Calculated properties

According to r2SCAN, BaCu3AuTe2 (P21/m) has a total magnetic moment per atom of 0.00 μ_B/atom.